SrIBr (P-3m1), (0001) surface by DFT-r2SCAN → surface energy γ 0.02 J/m^2
(310) CsNO3 surface (Pnma) by r2SCAN+rVV10 (remark: perhaps lowered by a distortion) → surface energy γ 0.32 J/m^2
LaCuSb2 (lanthanum copper antimonide) (P4/nmm), (111)-oriented surface by r2SCAN+rVV10 → surface energy γ 0.99 J/m^2
TaWSe4 (tantalum tungsten selenide) (P-3m1), (0001)-oriented surface by r2SCAN+D4 → surface energy γ 0.16 J/m^2
Ca4MnSi3 (calcium manganese silicide) (I4/mcm), (102)-oriented surface by DFT-r2SCAN → surface energy γ 0.84 J/m^2
Sb2Se3 (P21/c), (010) surface by r2SCAN+rVV10 → surface energy γ 0.20 J/m^2
(101) CdAlBS4 surface (I-4) by r2SCAN+rVV10 (remark: may be polar) → surface energy γ 0.58 J/m^2
CaBe2As2 (calcium beryllium arsenide) (Pnma), (001)-oriented surface by r2SCAN+rVV10 → surface energy γ 0.98 J/m^2
(100) spinel CdSc2Se4 surface by DFT-r2SCAN (remark: may be polar) → surface energy γ 0.64 J/m^2
(4-3-11) CsPb30Se30Br surface (R-3) by DFT-r2SCAN → surface energy γ 0.30 J/m^2
Y2BiScS6 (Ibca), (110) surface by DFT-r2SCAN → surface energy γ 0.58 J/m^2
HfTaN3 (Ibca), (111) surface by DFT-r2SCAN → surface energy γ 1.37 J/m^2
FeCoSi (iron cobalt silicide) (Pnma), (101)-oriented surface by DFT-r2SCAN → surface energy γ 1.84 J/m^2
(11-1) intermetallic LaNiGa surface (P2_1/c), no spin by DFT-r2SCAN → surface energy γ 1.19 J/m^2
NbMoO4 (niobium molybdenum oxide) (Pbcn), (001)-oriented surface by DFT-r2SCAN → surface energy γ 1.22 J/m^2
TiS2 (titanium sulfide) (P6_3/mmc), (0001)-oriented surface by optB86b-vdW → surface energy γ 0.23 J/m^2
TiVO4 (titanium vanadium oxide) (Pmma), (011)-oriented surface by r2SCAN+rVV10 → surface energy γ 0.72 J/m^2
ScW2AlB4 (scandium tungsten aluminum boride) (P6_3/mmc), (10-16)-oriented surface by DFT-r2SCAN → surface energy γ 2.50 J/m^2
ThCoSi3 (thorium cobalt silicide) (I4mm), (100)-oriented surface, no spin by DFT-r2SCAN → surface energy γ 1.41 J/m^2
Tc3CO (P-3m1), (0001) surface by DFT-PBEsol → surface energy γ 0.01 J/m^2
Sc2Pt5Al (Pbam), (201) surface by DFT-r2SCAN → surface energy γ 1.42 J/m^2
Sc2ZrN2 (scandium zirconium nitride) (P-3m1), (10-11)-oriented surface by r2SCAN+rVV10 → surface energy γ 1.93 J/m^2
(21-1) TiTaVCo3Sn2Bi surface (Cm), no spin by DFT-PBEsol (remark: may be polar) → surface energy γ 2.10 J/m^2
(210) ordered Mg0.75Zn0.25S surface (P-43m) by DFT-r2SCAN → surface energy γ 0.87 J/m^2
MgZnAlO2(BO3) (Pbam), (101)-oriented surface by DFT-PBEsol → surface energy γ 1.24 J/m^2
(101) intermetallic FeAl surface (P4/mmm) by DFT-r2SCAN → surface energy γ 1.80 J/m^2
AcRhSi3 (C2/m), (010) surface by DFT-r2SCAN → surface energy γ 1.14 J/m^2
SrYMgTaO6 (Pc), (100) surface by DFT-r2SCAN → surface energy γ 1.49 J/m^2
Bi2InTaO7 (bismuth indium tantalum oxide) (Imma), (011)-oriented surface by DFT-r2SCAN (remark: perhaps lowered by a distortion) → surface energy γ 0.78 J/m^2
(10-10) LiLa3SiS7 surface (P6_3) by DFT-r2SCAN → surface energy γ 0.66 J/m^2
LuAgSe2 (lutetium silver selenide) (Pnma), (100)-oriented surface by DFT-r2SCAN → surface energy γ 0.48 J/m^2
Na2Ba9Sn3O4 (sodium barium tin oxide) (Cmmm), (110)-oriented surface by r2SCAN+rVV10 → surface energy γ 0.66 J/m^2